DFT results

compound	symmetry	system	functional	remark	result
Pr2O2Se	P-3m1, no. 164	-	PBEsol	-	net magnetization 0.80 μB per atom
Ni10AlGaAs2	I4/mmm, no. 139	-	BEEF-vdW	-	E_f -0.32 eV per atom
SrNiHgGa2	P4/mmm, no. 123	-	SevenNet-0 (machine-learned potential)	-	volume per atom 22.9 Å³/atom
LaErLi2Si2	P-3m1, no. 164	on the lattice of LaErCu2Si2	PBEsol	-	nearest-neighbor distance averaged over all atoms 2.609 Å; ⟨dNN⟩ (Li site, 3-fold coordination) 2.405 Å
Fe4PtPd	F-43m, no. 216	-1% uniaxial strain along [001]	LDA	-	D(E) averaged from about 0.2 eV below to about 0.2 eV above EF 0.800 states/eV per atom; spin polarization near the Fermi level -4.08 %; largest atomic spin magnetic moment 2.163 μB; strain energy Es 1.049 meV atom⁻¹; longitudinal stress in uniaxial tension (+) or compression (−) -2.476 GPa
Y2Ag2Cd3	C2/m, no. 12	-	PET-OMat-S (machine-learned potential)	-	volume per atom 23.2 Å³/atom
Co2Sn3	C2/m, no. 12	-	PET-OMat-S (machine-learned potential)	without LO-TO splitting	highest optical phonon frequency at Γ 274 cm⁻¹
CuAlSSe	Pc, no. 7	P1 order with 50% unlike pairs	HSE06	-	E − E(I212121 ordering) -1.582 meV atom⁻¹
CB4Cl6O	R3m, no. 160	at 1 GPa	LDA	-	calculated smallest direct gap 3.905 eV
PbBr2	R-3m	-	r2SCAN+rVV10	-	electron band mass 0.44 m₀
CoAg4Ni3	Pm	-	PBEsol+DMFT	-	largest long-lived d-shell local moment in the paramagnetic state 1.531 μB; largest instantaneous d-electron local moment 1.801 μB
UCo6Ge6	P6/mmm, no. 191	-	HSE06	doubtful	E_f -0.06 eV per atom
Pd2B	P63/mmc, no. 194	-	PBEsol	-	compression modulus 197 GPa
Ga5Al2N7	Imm2, no. 44	Imm2 order with 29% unlike pairs	HSE06	-	calculated bandgap energy 3.46 eV
Tl2CuNiCl6	P-3m1	-	r2SCAN	-	calculated density 5.173 g/cm³; nearest-neighbor distance averaged over all atoms 2.605 Å; lattice constant a 6.853 Å; c-axis length 5.870 Å; ⟨dNN⟩ (Tl site, 12-fold coordination) 3.503 Å
TiFeSb	P63mc, no. 186	-	HSE06	doubtful: it includes the strain energy of another functional's geometry	E_f -0.23 eV per atom